Simulation summary

DFT (r2SCAN) gives hexagonal SiC (4H, P6₃mc) with 1.0×10²¹ N atoms/cm³ occupying 2.08% of the Si positions (r2SCAN cell dimensions of the dopant-free crystal, periodic neutral dopants, h site 4-fold coordinated by C, local point group 3m, spin-orbit effects excluded) (remark: not checked against measurements; another form is close in energy, and other methods may prefer it) a computed mean energy of the minority-spin N p level in the gap (above the valence band edge) of 2.23 eV, a computed bottom of the minority-spin N p level in the gap (above the valence band edge) of 2.19 eV, a computed top of the minority-spin N p level in the gap (above the valence band edge) of 2.28 eV, a filling of the minority-spin N p level in the gap of 0.0 % and a share on N of the minority-spin N p level in the gap of 28 %.
DFT (r2SCAN) gives a N–C defect pair (NO–CO) in Hf1 O4 Zr1 (Pc, #7) (polar orthorhombic structure, (001) planes alternately occupied by hafnium and zirconium, +1 charge state, first oxygen site having 2 Hf neighbors at 2.12–2.24 Å and 2 Zr at 2.15–2.26 Å, the second having 2 Hf at 2.13–2.25 Å and 2 Zr at 2.13–2.26 Å) (remark: such values missed their lab check) an O 1s EB(defective) − EB(pristine) in the initial-state picture for an atom 2.6 Å from the defect centre of 0.18 eV, an initial-state O 1s BE shift vs. pristine bulk (one atom at 2.8 Å from the defect center, lower-valued of 2 distinct environments there) of 0.19 eV, an O 1s BE shift vs. defect-free bulk in the initial-state approximation (single atom 2.8 Å from the defect centre, higher-valued of 2 environments at this distance) of 0.31 eV, an O 1s EB(defective) − EB(pristine) in the initial-state picture for an atom 2.9 Å from the defect centre of 0.11 eV, an O 1s EB(defective) − EB(pristine) in the initial-state picture for an atom 3.0 Å from the defect centre of 0.05 eV and an initial-state O 1s core-level shift (CLS, binding-energy scale) from the perfect lattice for one atom in the shell 3.1 Å from the defect center, ranked 3rd of the shell's 3 site classes by decreasing value of 0.05 eV.
HSE06-D3(BJ)//r2SCAN+rVV10 with a CCSD(T) cluster correction predicts that the reaction CH3* + H* → CH4(g) (recombinative desorption) at two neighbouring atoms of a step's edge (Si-CH3 and Si-H) on otherwise hydrogen-terminated Si(001) 2x1 surface with non-rebonded SB-type steps (surface cell area 4.73 nm²) (remark: r2SCAN+rVV10 missed its lab check on barriers; a spin crossing wasn't calculated; a state with two lone dangling bonds may have a lower, spin-polarized form) has an Ea of 3.28 eV.
hybrid DFT (HSE06) predicts that a H–Al defect pair (H_i–Al_Si) in β-Si3N4 (charge -1, spin 1/2, about Cs symmetry, nucleus: N with 3 Si at 1.74 Å, 2.51 Å from the atom with the most spin) (remark: this charge is never the stable one) has a p-projected spin magnetization within the atom's PAW sphere of 0.025 electrons.
scalar-relativistic MP2 gives an isolated pair of neutral P and Cd atoms (lowest electronic state found, head-on collision, by centre-of-mass energy) (remark: not checked against measurements) a r_min at 1 eV of 2.069 angstrom, a r_min at 3 eV of 1.836 angstrom, a r_min at 10 eV of 1.566 angstrom, a r_min at 30 eV of 1.301 angstrom, a r_min at 100 eV of 1.020 angstrom and a r_min at 300 eV of 0.793 angstrom.
DFT (r2SCAN) gives an O atom (neighbours Zn at 1.96 Å (which has 4 O), Ga at 2.07 Å (5 O), In at 2.28 Å (6 O), In at 2.31 Å (5 O); 2.84 Å from the defect) at an O vacancy holding two H (charge +1; as one H on metal and a hydroxyl; the missing O was bonded to 1 In and 2 Ga; nearest metals Ga at 2.0 Å, Ga at 2.2 Å, In at 2.3 Å, Zn at 2.9 Å and Zn at 3.0 Å) in non-crystalline InGaZnO4 (remark: not checked against measurements; a learned potential made the glass; it may ionize in a larger cell; this form is never the stable one in HSE06) a ¹⁷O isotropic hyperfine coupling constant of -65.7 MHz, a smallest-magnitude principal value of the ¹⁷O hyperfine tensor of -58.5 MHz, an intermediate-magnitude principal value of the ¹⁷O hyperfine tensor of -58.6 MHz and a ¹⁷O HFC tensor principal value of greatest magnitude of -80.0 MHz.
r2SCAN on HSE06 geometries predicts that a C–B defect pair (C_i–B_Si) in 4H-SiC (P6_3mc, #186) (4H polytype, charge 0, spin 1/2, on the hexagonal site of Si, about Cs symmetry, nucleus: B with 3 C at 1.46 to 1.58 Å, part of the defect, 1.46 Å from the atom with the most spin) has a ¹¹B quadrupolar coupling constant CQ of 5.30 MHz and a Voronoi atomic spin population ρ of -0.009 electrons.
PBE0-D3(BJ)//ωB97X-D3(BJ) gives the gas-phase dissociative electron attachment e⁻ + ZnEtI → ZnI⁻ + C2H5 (remark: not checked against measurements) a thermochemical threshold Eth(0 K) of 0.45 eV.
r2SCAN+rVV10 predicts that Ta(NMe2)5 adsorbed on hydroxylated monoclinic ZrO2(-111), with 4.5 bridging OH per nm² (molecular adsorption, coverage 0.75 nm⁻²) (remark: at best metastable, as a reacted form is lower in r2SCAN+rVV10; a bond of the surface opens) has a shortest interfacial Ta-O bond, adsorbate Ta to substrate O of 2.19 angstrom, a shortest O-H···N hydrogen bond length, from surface H to acceptor N of 1.83 angstrom, a largest Ta-N bond length change upon adsorption of 0.092 angstrom, a largest C-N bond length change upon adsorption of -0.023 angstrom and a largest C-H bond length change upon adsorption of 0.019 angstrom.
r2SCAN+rVV10 gives Sc-doped wurtzite GaN with Sc on 41.7% of cation sites ((0001) film, biaxial strain ε = -1%, one quasi-random cation arrangement in a Ga28Sc20N48 cell) a calculated density of 4.929 g cm⁻³, an effective polar phonon frequency perpendicular to c of 546 cm⁻¹ and an effective polar phonon frequency for E ∥ c of 477 cm⁻¹.
DD-PBE0 on HSE06 geometries gives an Ir interstitial (Ir_i) in low quartz (SiO2) (charge +1, spin 1, about C2 symmetry, nucleus: Ir with 2 O at 2.08 Å, part of the defect and with the most spin) a Voronoi atomic spin population ρ of 1.725 electrons.
DFT (PBEsol) predicts that perovskite CaHfO3 ((110) film at 0% biaxial strain, space group P-1, pseudocubic axes a ≤ b) (remark: the same calculation in PBEsol on the r2SCAN+rVV10 structure missed its lab check) has an ε∞ along a of 4.39, a high-frequency dielectric constant along b of 4.46 and an optical permittivity ε∞ along c of 4.46.
detailed balance with unit sticking on rev-vdW-DF2 predicts that SiHCl3 on the (110) surface of molybdenum (remark: this method missed its lab check on binding energies; some starts fell apart, so it may be short-lived) has a desorption rate constant at 200 °C, log10(k/s⁻¹) of 10.2, a desorption rate constant at 300 °C, log10(k/s⁻¹) of 11.2 and a desorption rate constant at 400 °C, log10(k/s⁻¹) of 11.8.
DFT (PBEsol) predicts that oxygen-deficient Be-doped rutile TiO2 (1 Ti-site Be and 1 O vacancy in 16 f.u.) (lowest-energy configuration found, relaxed to zero stress, space group P1, parent rutile axes with a ≤ b) (remark: the same calculation in r2SCAN+rVV10 missed its lab check; the rutile cell is partly reconstructed; the rutile cell can't hold a distortion that may lower it; the cell is polar, so this may be a frozen ferroelectric's response; undoped rutile TiO2 comes out much too soft) has a soft-mode wavenumber along a of 70 cm⁻¹, a frequency of the soft mode polarized along b of 70 cm⁻¹, a soft-mode frequency along the c axis of 63 cm⁻¹, a soft-mode fraction of the ionic dielectric constant along a of 0.19, a soft-mode fraction of the ionic dielectric constant along b of 0.22 and a relative contribution of the soft mode to the lattice dielectric constant along c of 0.54.
r2SCAN+rVV10 gives tetrakis(tert-butoxo)hafnium adsorbed on a full inhibitor layer of trimethoxy(propyl)silane (bound by Si(nPr)(OMe)3 + H* → SiC5H13O2* + CH4O; 2.5 per nm²), less one molecule per cell, on amorphous HfO2 with 6.7 OH per nm² (1.19 nm² cell) (remark: crowded by its periodic images; one patch of a glass that a learned potential made) a closest-contact distance r_min from adsorbate H to inhibitor H of 2.11 angstrom, an elevation of the precursor's Hf above the highest non-hydrogen atom of the undisturbed layer of 1.5 angstrom and a net Bader charge of the adsorbed molecule of 0.01 e.
harmonic free energies on r2SCAN+rVV10//rev-vdW-DF2 gives a layer of Cl adatoms on NiSi(010) with Ni/Si termination (lattice constants b < a < c) (1.16 nm² surface supercell) (remark: not checked against measurements; rough, and ignores reactions) a θeq(200 °C, 10 Pa Cl2) of 10.4 per nm², a θeq(300 °C, 10 Pa Cl2) of 10.4 per nm² and a θeq(400 °C, 10 Pa Cl2) of 10.4 per nm².
r2SCAN+rVV10 gives the reaction Si-O + H2O → Si-OH + H-O of one molecule with one Si-O bond in glassy La2Si2O7 (reaction at Si in 4-fold O coordination, cleaving a representative 1.59 Å bond to O that is linked to 1 Si and 2 La at 95° and 119° to the cleaved bond) (remark: a learned potential made the glass) a computed Eg (Γ point, unreacted cell without the molecule) of 4.51 eV and a computed cell bandgap at the Γ point with the molecule adjacent, prior to reaction of 4.67 eV.
LAK + Landauer transport gives the Al-rich antiphase boundary on (1 0 0) with displacement vector 1/2[1 -1 0] in L12 Al3Sc (remark: the same calculation in r2SCAN missed its lab check on pure metals' clean boundaries) an area-normalized resistance of 1.38 fΩ m², a mean electron reflection probability of 44.4 % and a G/A (Landauer) of 0.3230 ×10¹⁵ S/m².
hybrid DFT (HSE06) gives H_i at the SiO2/GaN interface for both polarities of GaN (z = 2.4 Å into the a-SiO2 from interface 2, GaN N face (000-1) against amorphous SiO2, coordination 1 O (q = +1) and 1 Ga (q = -1)) (remark: one site in one model; its depth differs with its charge; this method missed its lab check; includes rebonding) a configuration coordinate displacement ΔQ for the +1/-1 transition of 10.9 amu^½ Å.
RPBE on rescaled r2SCAN geometries gives a freestanding (111) thin film (t = 2.22 nm) of Ir (Fm-3m, #225) (10 atomic layers thick, [1-21] transport direction, T = 300 K) (remark: not checked against measurements) a ballistic conductance per unit width at E − EF = -0.2 eV of 48.3 G₀/nm, a ballistic conductance per unit width at E − EF = -0.1 eV of 48.1 G₀/nm, a ballistic conductance per unit width at E − EF = +0.1 eV of 48.8 G₀/nm and a ballistic conductance per unit width at E − EF = +0.2 eV of 45.8 G₀/nm.
LC-ωPBE-D3(BJ)/SMD//B3LYP-D4 predicts that the aqueous reaction Si(OH)(NH2)2(N(SiH3)2) + H3PO4 → Si(OH)(NH2)2(OP(O)(OH)2) + SiH3(NHSiH3) (1 M undissociated species in pure water, implicit solvent only) (remark: checked against only a few measurements) has a ΔG of reaction (25 °C) of -63.4 kJ/mol.
RPBE//rev-vdW-DF2 gives Ti(CH3CH(CH3)OH)(CH3CH(CH3)O)3(NH2) adsorbed on N/Ti-terminated TiN(100) (remark: the same calculation in rev-vdW-DF2 missed its lab check) an E_form (ref. Ti(s), CH4(g), H2O(g), NH3(g), H2(g)) of 6.70 eV.
r2SCAN+rVV10 predicts that the reaction Si-F + H2 → Si-H + HF of one molecule with one Si-F bond in fluorosilicate glass (SiOF) with 7% F (modelled as Si36F8O68) (at one 1.59 Å bond picked for a low transition state, with the attacked Si bonded to F at 1.59, O at 1.61, O at 1.61 and O at 1.61 Å, and the leaving F to 1 Si) (remark: not checked against measurements; the glass is a bond-switching model) has an E(pre-reaction complex) − E(empty glass) − E(free molecule) of -0.11 eV.
DFT (PBEsol) gives Er-doped monoclinic Hf0.5Zr0.5O2 (P21/c) with Er on 12.5% of cation sites and charge-compensating vacancies on 3.12% of O sites (0 GPa, Hf14Zr14Er4O62 quasirandom supercell, single configuration) (remark: not checked against measurements) an average ion-clamped dielectric constant ε∞ of 4.97.
scalar-relativistic r2SCAN gives an isolated neutral P–Sb atom pair (energy: CM frame, scattering: classical, potential: repulsive part, state: lowest found) (remark: not checked against measurements; the basis may hold a barely bound electron too tightly) a momentum-transfer cross section at 3000 eV of 0.615 Å².
HSE06-D3//r2SCAN+rVV10 predicts that ZnMe2 adsorbed on bare anatase TiO2(101) (coverage 0.86 per nm², intact) (remark: not checked against measurements) has an adsorption energy (negative if bound) of -0.86 eV.
rev-vdW-DF2 gives Rh(C2H4)(PF3)2 on the Al/Rh-terminated (110) surface of RhAl a length of the longest F-P bond within the adsorbed species of 1.61 angstrom.
r2SCAN+rVV10 gives polar orthorhombic (Pca21) Hf0.5Zr0.5O2 with Ga on 12.5% of the cation sites and Ta on 12.5% of the cation sites (stress-free, one quasi-random Hf12Zr12Ga4Ta4O64 cell) a mean qB(Ga) of 2.02 e, a mean qB(Hf) of 2.73 e, a mean qB(Zr) of 2.69 e, a mean qB(Ta) of 3.04 e and a mean qB(O) of -1.33 e.
optB88-vdW//rev-vdW-DF2 gives H atom transfer from adsorbed CH3CH2CHC to the Si-terminated C54-TiSi2(111) surface, leaving CH3CHCHC* (remark: not checked against measurements) a ΔE_rxn (species adsorbed separately) of 0.31 eV.
RPBE predicts that a single Co_ad on clean W2N(001) (β-Mo2N type, tetragonal) (remark: the same calculation in r2SCAN+rVV10 missed its lab check on barriers; the adatom is metastable, as it's lower once it enters or rearranges the surface; the surface is metastable, as it has a lower form) has an adatom migration barrier for hopping in the most favorable direction of 0.936 eV.
LAK ΔSCF on r2SCAN geometries gives a Zn atom (neighbours O at 1.85, 1.89 and 1.96 Å; nearest metal Zn at 2.98 Å; 2.19 Å from the defect) at an O vacancy (charge +2; the missing O was bonded to 1 In and 2 Zn; nearest metals Zn at 2.2 Å, In at 2.6 Å, Zn at 2.9 Å, Zn at 3.2 Å and In at 3.2 Å) in amorphous oxide with a metal composition of In:Ga:Zn = 3:1:2 (remark: not checked against measurements; a learned potential made the glass; without the cell's charged background, about 0.2 eV higher per unit of positive charge) a Zn 2p binding energy relative to the average for zinc in the defect-free film of 0.77 eV.
transition-state theory on r2SCAN+rVV10 predicts that the reaction HfCl4 → HfCl3* + Cl* at a full inhibitor layer of benzenethiol (bound by PhSH → C6H5* + S* + ½ H2; 1.9 per nm²) on bare Ru(0001) (1.57 nm² cell, gas at 10 Pa) (remark: not checked against measurements; a higher saddle may lie on the way; from a constrained structure, not a true saddle; the inhibitors move aside, over an unknown barrier; the product can fall back, so it assumes a further step that takes 1 s; with estimated vibrations) has a log10 of net reaction events per site per second at 150 °C, disregarding competing reactions of -5.3, a log10 of net reaction events per site per second at 250 °C, disregarding competing reactions of -6.8 and a log10 of net reaction events per site per second at 350 °C, disregarding competing reactions of -7.8.